When the initial uptake of (benzene)(1,3-cyclohexadiene)ruthenium after the inhibitor (dimethylamino)trimethylsilane (100 Pa; a layer with a one-molecule gap in each cell wherever it stays) on bare Ru(0001) vs. a-SiO₂ (4.1 OH/nm²) (P_prec = 10 Pa) is calculated with transition-state theory on optB88-vdW//r²SCAN+rVV10 (no better than guessing on published processes) (remark: r2SCAN+rVV10 missed its lab check on sticking probabilities; first steps on ideal surfaces, not a film's selectivity; one patch of a glass that a learned potential made; the limits are for a further step that takes 1 s or no time; the slab has a lower form; this approach missed its lab check on selectivity; uptake on Ru(0001) may be too high; uptake on SiO2 is rough), the log10 uptake-rate ratio, Ru(0001) over SiO₂, at 150 °C (lower bound) is 11.0, the log10 uptake-rate ratio, Ru(0001) over SiO₂, at 250 °C (lower bound) is 9.9, the upper bound for the uptake rate on Ru(0001) relative to that on SiO₂, as log10, at 150 °C is 17.2 and the upper bound for the uptake rate on Ru(0001) relative to that on SiO₂, as log10, at 250 °C is 17.6.